KZn₂H₅ [Pnma, no. 62] was studied in DD-r2SCANH with spin-orbit coupling, where its calculated band-gap energy equals 6.2 eV. Within r2SCAN meta-GGA, HgWS₂ [P-6m2, no. 187] is found to have a magnetic moment per atom of 0.0 μ_B/atom. LiAg2SbS4 [Pmn21] was studied in r2SCAN+rVV10, where its magnetic moment per atom equals 0.0 μ_B/atom. BaPt₂In₂ [I4/mmm, no. 139] was studied in r2SCAN meta-GGA, where its average volume per atom equals 24 Å3/atom. AgSn₃Te₄ [Pm-3m, no. 221] was studied in r2SCAN meta-GGA, where its average volume per atom equals 30 Å3/atom. Within r2SCAN meta-GGA, the (100) face of HfCoSn [F-43m, no. 216] (remark: on (100), with the saddle 0.21 eV below the gas) is found to have a dissociative adsorption barrier of gas-phase NH₃ (r2SCAN) of 0.00 eV. Within r2SCAN meta-GGA, BaHf₂₀Se₁₂ [P2/m, no. 10] is found to have a modulus of elasticity in shear of 59 GPa and an E of 148 GPa. GeNbVTe₄ [P2₁, no. 4] was studied in r2SCAN+rVV10, where its calculated density equals 6.70 g/cc, its energy relative to the most stable decomposition products equals 66 meV atom⁻¹ and its cohesive energy per atom equals 4.10 eV/atom. Within r2SCAN+rVV10, the (001) face of CsGaO₂ [I-42d, no. 122] is found to have an E_ads of intact H₂ with the calculation's own functional of -0.15 eV. LuBi₃O₆ [R-3, no. 148] was studied in r2SCAN meta-GGA, where its average volume per atom equals 17 Å3/atom. Within DFT (PBEsol), La₂AcS₄ [Cmcm, no. 63] is found to have a calculated band-gap energy of 0.0 eV. Within r2SCAN meta-GGA, the (101) face of Zn₁₂AuHf₁₁O₃₆ [P1, no. 1] (remark: may be polar) is found to have a γ_surf of 1.5 J/m^2. Ga(NH₂)F₂ [Pnma, no. 62] was studied in HSE06 hybrid DFT, where its calculated band-gap energy equals 6.6 eV. Within HSE06 hybrid DFT, NaSr₃Be₃(BO₃)₃F₄ [R3m, no. 160] is found to have a calculated band-gap energy of 6.8 eV. The (001) face of MgRhAl [Imm2, no. 44] was studied in DFT (PBEsol), where its γ_surf equals 0.9 J/m^2. Within r2SCAN+rVV10, Pb21RhV6O28(PO4)7 [R3] is found to have a calculated density of 7.54 g/cc, an energy relative to the most stable decomposition products of 43 meV atom⁻¹ and a cohesive energy per atom of 5.11 eV/atom. Nb₂PtC [P6₃/mmc, no. 194] was studied in r2SCAN meta-GGA, where its average volume per atom equals 14 Å3/atom. The (100) face of LiCu₂TaS₄ [P-42m, no. 111] (against: water) was studied in r2SCAN+rVV10, where its VBM depth below vacuum (semi-local functional) equals 4.90 eV and its electron affinity Eea calculated with a semilocal XC functional equals 2.87 eV. The (001) face of WPt₃ [Cm, no. 8] was studied in r2SCAN meta-GGA, where its γ_surf equals 2.5 J/m^2. Within HSEsol, LaSbS₃ [R3c, no. 161] is found to have a magnetic moment per atom of 0.0 μ_B/atom. LiHgZn₃InS₆ [P1, no. 1] was studied in HSE06 hybrid DFT, where its calculated direct gap Eg^dir equals 2.62 eV and its calculated energy gap including spin-orbit interaction equals 2.61 eV. RbCa2Mo2ReO12 [P2/c] was studied in r2SCAN meta-GGA, where its average volume per atom equals 15 Å3/atom. CaB₆O₁₀ [P2₁3, no. 198] was studied in HSE06 hybrid DFT, where its calculated band-gap energy equals 7.3 eV. AgCuAl2O4 [C2/c] was studied in r2SCAN+rVV10, where its magnetic moment per atom equals 0.0 μ_B/atom. Within r2SCAN meta-GGA, Ni₂Pd₂Pt₅ [I4/mmm, no. 139] is found to have a highest magnetic moment on any atom of 1.05 μ_B, a saturation magnetization of 0.42 T, a spin polarization ratio at the Fermi energy (absolute value) of 54 % and an energy advantage of parallel spin alignment over the best alternative arrangement of 20 meV per magnetic atom. Within r2SCAN+rVV10, the (100) surface of Ca2LaRu2O7 [Cmc21] is found to have a γ_surf of 1.1 J/m^2. Within r2SCAN+rVV10, the (001) face of Sc₅Te₄Se₄ [C2/m, no. 12] is found to have a work function Φ of 4.7 eV. KP₄N₇ [Pnma, no. 62] was studied in HSE06 hybrid DFT, where its calculated direct gap Eg^dir equals 5.41 eV. Within HSE06 hybrid DFT, Ca₂Cd₂ZrSi₃O₁₂ [I4₁/acd, no. 142] is found to have a calculated band-gap energy of 4.2 eV. W₄O₃TeF₁₆ [P1, no. 1] was studied in r2SCAN meta-GGA, where its magnetic moment per atom equals 0.0 μ_B/atom. Cu₁₅IrB₁₆S₃₂ [P-4, no. 81] was studied in r2SCANh, where its calculated energy gap including spin-orbit interaction equals 1.44 eV, its calculated density equals 4.32 g/cc and its energy relative to the most stable decomposition products equals 40 meV atom⁻¹. Within r2SCAN+rVV10, KInSe [P63mc] is found to have a bulk modulus B of 22 GPa.